At the r2SCAN level, a Ga atom (neighbours O at 1.82, 1.85, 1.86 and 1.92 Å; nearest metal Zn at 2.86 Å; 4.12 Å from the defect) at an O vacancy (charge +1; the missing O was bonded to 2 In and 1 Ga; nearest metals In at 1.7 Å, Ga at 1.9 Å, In at 2.3 Å, Ga at 3.7 Å and Ga at 3.7 Å) in InGaZnO4 (amorphous) (remark: a learned potential made the glass; this form is never the stable one in HSE06) shows a s-orbital spin population in the atom's PAW sphere of 0.003 electrons, a p-orbital spin population in the atom's PAW sphere of 0.004 electrons and a nd↑ − nd↓ in the atom's PAW sphere of 0.001 electrons.